DFT results

KNaEuNbO5 (P4/nmm, no. 129) / PBEsol / lattice constant a 5.649 Å / lattice constant c 8.220 Å / density 4.899 g/cm³ / mean distance to the nearest neighbour 2.112 Å / shortest distance between two atoms 1.845 Å
Mg6NiO8 (Fm-3m, no. 225) / PBEsol / bulk modulus 147 GPa